{"formula": "a single Mg adatom on W(110)", "xc": "r2SCAN+rVV10", "nearest W neighbor distance in the transition-state geometry of the most favorable hop [Å]": 2.76, "adatom z coordinate at the saddle point of the easiest hop, with the clean surface's topmost atom at z = 0 [Å]": 2.36, "Bader charge at the transition state of the lowest-barrier hop [e]": 1.08, "absolute Hirshfeld spin moment of the adatom at the saddle point of the easiest hop [μB]": 0.00}
{"formula": "single Bi adatom on unpassivated W-terminated WC(0001)", "xc": "r2SCAN+rVV10", "nearest-neighbour distance to W at the preferred adsorption site [Å]": 2.76, "z_ad − z_top(clean) at the lowest-energy site [Å]": 2.31, "Bader charge at the most stable site [e]": -0.22, "magnitude of the adatom's Hirshfeld magnetic moment (spin only) at the lowest-energy site [μB]": 0.00}